Simulation summary

Within r²SCAN, Mg/Ta co-substituted wurtzite AlN with cation-site fractions of 16.7% Mg and 8.33% Ta ((0001)-oriented film at +1% epitaxial strain, biaxial, one Al36Mg8Ta4N48 special quasirandom structure, uniform switching through the hexagonal layered (h-BN-type) phase) (remark: not checked against measurements) is found to have a polarization switching barrier of 255.2 meV per formula unit, a reaction energy of polarization switching, E_final − E_initial, without dopant rearrangement of 6.5 meV per formula unit and a ½ΔP on switching, c-axis component of 122.1 μC cm⁻².